1. B2NP in Pmc21, -3.6% biaxial strain in the (100) plane: GAM average volume per atom 8.1 Å³ per atom